1. InGa3Te4 [I422]: GGA-PBE computed energy band gap 0.00 eV
2. trigonal Mo2S2SeTe [P3m1], neutral S(Se), 24-atom cell, from the pure elements: GGA-PBEsol (remark: doubtful: it includes the strain energy of another functional's geometry) formation energy E_f -0.28 eV
3. WSSe [R3m], sheet, 2 layers: SCAN (remark: doubtful) valence band maximum below the vacuum level 5.89 eV
4. TiTaSi2 [P-6m2]: GGA-PBEsol E_f -0.45 eV per atom
5. rhombohedral lithium indium disulfide [R3m], (11-20) slab, 7.5 Å film: MACE-MPA-0 (machine-learned potential) surface formation energy 0.31 J/m^2
6. monoclinic SnSi4C5 [Cm], neutral V(Si) (site 3 of 4), 30-atom cell: GGA-PBEsol (remark: doubtful: the moment doesn't fit the electron count, so bands are partly filled on this k-mesh) net spin magnetisation per cell 1.378 μB, largest on-site spin moment 0.288 μB
7. trigonal Zr2HfS6 [P-3m1], (11-20) slab, 9.3 Å film: GGA-PBE electron affinity χ 4.58 eV
8. GeSi3 [Pmn21], (100) surface, 11.6 Å film, hydrogen-capped: HSE06@PBE valence band maximum below the vacuum level 4.92 eV
9. orthorhombic In3N2As [Imm2], (100) slab, 3.7 Å film: DFT-LDA (remark: doubtful: it includes the strain energy of another functional's geometry) surface formation energy 0.80 J/m^2
10. monoclinic Cu2NCl [C2], (100) slab, 9.5 Å film: GGA-PBEsol surface formation energy 0.69 J/m^2
11. WMoS2Te2 [Pm]: optB86b-vdW (remark: doubtful: it includes the strain energy of another functional's geometry) E_f -0.46 eV per atom
12. monoclinic ZnCdMgO3 [P2_1/m]: SevenNet-l3i5+D3(BJ) (machine-learned potential) frequency of the lowest Γ-point optical mode (negative values denote imaginary frequencies) 93.97 1/cm
13. tetragonal KCsH2F4 [I422]: PBE+D3(BJ) electron band mass 0.53 m0
14. trigonal Li2RbH3 [P-3m1], Mg(Li), 25% Mg: GGA-PBE unit cell dimension a 3.399 angstrom, unit cell dimension c 8.478 angstrom, avg. dopant–NN distance (6 neighbors) 2.215 angstrom, volume change per atom 4.247 %
15. rhombohedral Al2CdSc4Mg [R-3m], neutral Sc(Al), 32-atom cell: DFT-LDA density of states within about 0.4 eV of the Fermi energy 0.922 states/eV per atom
16. L11 NiCu [R-3m], (10-10) surface, 4.3 Å film: GGA-PBEsol average nearest-neighbor distance 2.366 angstrom, slab thickness between the outermost nuclei 3.296 angstrom, minimum distance between any two atoms 2.337 angstrom